Calculated properties

Calculations on a vacuum-separated Hf₀.₅Zr₀.₅O₂ (101) slab containing 3 cation planes and constructed from the tetragonal structure (space group P42/nmc) (indexed using lattice parameters 3.6, 3.6 and 5.2 Å, alternating planes of hafnium and zirconium, uptake of 4 H₂O per 45 Å² cell on each face) with PBEsol on r2SCAN+rVV10 geometries (remark: the same calculation in r2SCAN+rVV10 missed its lab check; the bare film is only metastable; it may have no barrier to the lower form; only metastable) yield an E_ads per H₂O on the clean slab (negative if exothermic) of -1.094 eV.